With HSE06 hybrid DFT, we obtain for HfPbBa₂O₆ (space group R32, No. 155) a total magnetic moment per atom of 0.0 Bohr magnetons per atom.
Calculations on lutetium arsenate (space group Cmcm, No. 63) with DFT (PBE) yield a total magnetic moment per atom of 0.0 Bohr magnetons per atom.
With HSE06+D3, we obtain for MgH₂SO₄F₂ (space group P2₁/m, No. 11) a total magnetic moment per atom of 0.0 Bohr magnetons per atom.
With r2SCAN meta-GGA, we obtain for Al₃Ru₄Ce (space group Im3̄m, No. 229) a total magnetic moment per atom of 0.0 Bohr magnetons per atom.
Calculations on Au2TcCl6 (space group P-1) with r²SCAN+rVV10 yield a total magnetic moment per atom of 0.0 Bohr magnetons per atom.
Calculations on yttrium orthoferrite (space group R3c, No. 161) with r2SCAN meta-GGA yield a total magnetic moment per atom of 0.0 Bohr magnetons per atom.
With r²SCAN+U, we obtain for cobalt iodide (space group I4̄, No. 82) a total magnetic moment per atom of 0.0 Bohr magnetons per atom.
With r²SCAN+U, we obtain for Mo₂FeCsO₈ (space group P3̄m1, No. 164) (remark: the magnetic order is undecided) a total magnetic moment per atom of 0.0 Bohr magnetons per atom.
Calculations on LuIr2B2 (space group Fddd) with r2SCAN meta-GGA yield a total magnetic moment per atom of 0.0 Bohr magnetons per atom.
Calculations on NiSbO₃F (space group Cc, No. 9) with r²SCAN+U yield a total magnetic moment per atom of 0.0 Bohr magnetons per atom.
With DFT (PBE), we obtain for VTiSc₃Si₅ (space group Ama2, No. 40) a total magnetic moment per atom of 0.0 Bohr magnetons per atom.
Calculations on K₂Tl₄C₃O₉ (space group Cm, No. 8) with r2SCAN meta-GGA yield a total magnetic moment per atom of 0.0 Bohr magnetons per atom.
With DFT (PBE), we obtain for LaCaAsTe (space group P3m1, No. 156) a total magnetic moment per atom of 0.0 Bohr magnetons per atom.
With r²SCAN+U, we obtain for MoAgF₈ (space group P4/n, No. 85) (remark: the magnetic order is undecided) a total magnetic moment per atom of 0.1 Bohr magnetons per atom.
Calculations on WLaBaRbO₆ (space group F4̄3m, No. 216) with r2SCAN meta-GGA yield a total magnetic moment per atom of 0.0 Bohr magnetons per atom.
With r2SCAN meta-GGA, we obtain for ZnCuPS₄ (space group I4̄, No. 82) a total magnetic moment per atom of 0.0 Bohr magnetons per atom.